{"formula": "adsorbed HCOOH on an unsupported WS2 monolayer", "case": "non-dissociative adsorption, θ = 0.72 nm⁻²", "xc": "RPBE-D3//r²SCAN+rVV10", "remark": "not checked against measurements", "electronic adsorption energy ΔE_ads, exothermic negative [eV]": -0.24}
{"formula": "CH3NH2 adsorbed on Al/Ru-terminated RuAl(110)", "xc": "optB88-vdW//rev-vdW-DF2", "remark": "the same calculation in rev-vdW-DF2 missed its lab check", "adsorbate binding energy (negative = attractive) [eV]": -1.24, "energy of formation from CH4(g), NH3(g) and H2(g) [eV]": -0.21}
{"formula": "Ru(C2H5)Cp(CO)2 adsorbed on Ru(0001) precovered with 7.5 NH per nm²", "case": "surface cell area 1.59 nm²", "xc": "RPBE//rev-vdW-DF2", "remark": "the same calculation in rev-vdW-DF2 missed its lab check on clean surfaces; the layer has a lower arrangement that the search missed", "adsorbate binding energy (negative = attractive) [eV]": 0.93, "adsorption energy difference from the bare surface (positive if weaker) [eV]": 1.27}
{"formula": "SiH3N(CH3)2 adsorbed on a silicon-terminated C54 TiSi2(111) surface already carrying 8.8 CH3 per square nanometer", "case": "surface cell area 1.36 nm²", "xc": "RPBE//rev-vdW-DF2", "remark": "the same calculation in rev-vdW-DF2 missed its lab check on clean surfaces; the surface itself rearranges; an adsorbed state may be short-lived; it may split as it lands; may include a further rebuilding of the surface", "adsorbate binding energy (negative = attractive) [eV]": 0.22}
{"formula": "MoI4* on Si-terminated tetragonal MoSi2(112) precovered with 16.9 Si*/nm²", "case": "surface cell area 1.24 nm²", "xc": "r²SCAN+rVV10//rev-vdW-DF2", "remark": "the same calculation in rev-vdW-DF2 missed its lab check on clean surfaces; the surface itself rearranges; the layer rearranges into a lower form than its reference; the layer has a lower arrangement that the search missed", "adsorbate binding energy (negative = attractive) [eV]": -3.66}
{"formula": "SiH3CH3 adsorbed on Si-terminated NbSi2(10-12) precovered with 5.2 I per nm²", "case": "1.53 nm² cell", "xc": "optB88-vdW//rev-vdW-DF2", "remark": "the same calculation in rev-vdW-DF2 missed its lab check on clean surfaces; the surface itself rearranges; an adsorbed state may be short-lived", "adsorbate binding energy (negative = attractive) [eV]": -0.52}
{"formula": "H2 adsorbed on the Al-terminated Al3Ti(110) surface pre-covered by 6.4 I nm⁻²", "case": "surface cell area 1.4 nm²", "xc": "RPBE//rev-vdW-DF2", "remark": "the same calculation in rev-vdW-DF2 missed its lab check on clean surfaces; the layer has a lower arrangement that the search missed", "adsorbate binding energy (negative = attractive) [eV]": 0.01, "adsorption energy difference from the bare surface (positive if weaker) [eV]": 0.00}
{"formula": "EtOH adsorbed on chlorinated α-Al2O3(0001), with 5.1 terminal Cl and 5.1 bridging OH per nm²", "case": "non-dissociative adsorption, θ = 0.73 nm⁻²", "xc": "rev-vdW-DF2//r²SCAN+rVV10", "remark": "not checked against measurements", "electronic adsorption energy ΔE_ads, exothermic negative [eV]": -1.00}
{"formula": "HBr adsorbed on an amorphous Si3N4 surface carrying 4.3 F and 4.3 NH per nm²", "case": "non-dissociative adsorption, θ = 0.86 nm⁻²", "xc": "RPBE-D3//r²SCAN+rVV10", "remark": "not checked against measurements; one small patch, and a learned potential made the glass; the surface is metastable, as it has a lower form; at best metastable, as a reacted form is lower in r2SCAN+rVV10", "electronic adsorption energy ΔE_ads, exothermic negative [eV]": -0.40}
{"formula": "N2H4 adsorbed on the Ir(111) surface precovered with 7.8 × 10^14 Cl atoms/cm²", "case": "surface cell area 1.03 nm²", "xc": "rev-vdW-DF2", "remark": "this method missed its lab check on clean surfaces; the layer rearranges into a higher form than its reference, and a lower one may exist; the search may have missed a lower arrangement of the layer", "adsorbate binding energy (negative = attractive) [eV]": -2.22, "adsorption energy difference from the bare surface (positive if weaker) [eV]": -0.49}
{"formula": "SiCl3F adsorbate on the Co/Si-terminated CoSi2(110) facet", "xc": "r²SCAN+rVV10//rev-vdW-DF2", "remark": "the same calculation in rev-vdW-DF2 missed its lab check", "adsorbate binding energy (negative = attractive) [eV]": -0.48, "formation energy w.r.t. HF(g) + SiH4(g) + HCl(g) + H2(g) [eV]": -4.35}
{"formula": "OH on GaAs(100)-(2×2) terminated by As-S dimers", "case": "non-dissociative adsorption, θ = 0.78 nm⁻²", "xc": "HSE06-D3//r²SCAN+rVV10", "remark": "not checked against measurements; the program warned about an electronic state; a self-trapped state could be lower; the gap nearly closes, so it's sensitive to the cell and method; a bond of the surface opens", "electronic adsorption energy ΔE_ads, exothermic negative [eV]": -1.81}